Computed values

Within PBEsol on HSE06 geometries, Zn-site Pt in wurtzite ZnO in P6$_{3}$mc (charge +2, spin 1, about C3v symmetry, nucleus: O with 1 Pt at 2.01 Å and 3 Zn at 2.02 to 2.07 Å, 2.01 Å from the atom with the most spin, mean of 3 alike) (remark: the ground state is unsure) is found to have an isotropic ¹⁷O hyperfine constant A$_{iso}$ of -20.9 MHz, a ¹⁷O dipolar hyperfine coupling T (A∥ = a$_{iso}$ + 2T) of 10.5 MHz, an electric quadrupole interaction constant eQV_zz/h of O-17 of -4.76 MHz and an atomic spin population (Voronoi partitioning) of 0.263 electrons.
O-site N in monoclinic Ga$_{2}$O$_{3}$ (charge 0, spin 1/2, on the O site with 3 Ga at a mean 1.87 Å, about Cs symmetry, nucleus: O with 3 Ga at 1.84 to 1.95 Å, 2.99 Å from the atom with the most spin, mean of 2 alike) was studied in hybrid DFT (HSE06), where its isotropic ¹⁷O hyperfine constant A$_{iso}$ equals -1.25 MHz, its ¹⁷O dipolar hyperfine coupling T (A∥ = a$_{iso}$ + 2T) equals -2.05 MHz, its electric quadrupole interaction constant eQV_zz/h of O-17 equals 5.23 MHz, its asymmetry parameter η equals 0.38, its atomic spin population (Voronoi partitioning) equals 0.009 electrons and its l = 1 component of the spin population in the atom's PAW sphere equals 0.009 electrons.
Within DD-PBE0 on HSE06 geometries, O-site P in InGaZnO$_{4}$ in P2/m (Ga and Zn ordered in rows, charge 0, spin 1/2, on the O site with 2 Ga and 2 Zn at a mean 2.03 Å, about Cs symmetry, nucleus: O with 1 Ga at 1.90 Å and 3 In at 2.18 to 2.24 Å, 3.09 Å from the atom with the most spin, mean of 2 alike) (remark: this charge is never the stable one) is found to have an isotropic ¹⁷O hyperfine constant A$_{iso}$ of -12.1 MHz, a ¹⁷O dipolar hyperfine coupling T (A∥ = a$_{iso}$ + 2T) of -3.57 MHz, an electric quadrupole interaction constant eQV_zz/h of O-17 of -1.67 MHz and an atomic spin population (Voronoi partitioning) of 0.023 electrons.
Within hybrid DFT (HSE06), Hf-site Si in monoclinic HfO$_{2}$ in P2$_{1}$/c (charge -1, spin 1/2, about C1 symmetry, nucleus: O with 1 Si at 1.70 Å and 2 Hf at 2.13 Å, 1.7 Å from the atom with the most spin) is found to have an isotropic ¹⁷O hyperfine constant A$_{iso}$ of -31.2 MHz, a ¹⁷O dipolar hyperfine coupling T (A∥ = a$_{iso}$ + 2T) of -7.84 MHz, an electric quadrupole interaction constant eQV_zz/h of O-17 of 2.64 MHz, an asymmetry parameter η of 0.77, an atomic spin population (Voronoi partitioning) of 0.046 electrons and a s-projected spin magnetization within the atom's PAW sphere of 0.004 electrons.